Computed values

r2SCAN+rVV10 predicts that Y3N2 (space group No. 166) has an average volume per atom of 18.3 Å³/atom.
r2SCAN gives Cu2SrAs2 (space group No. 139) an average volume per atom of 19.0 Å³/atom.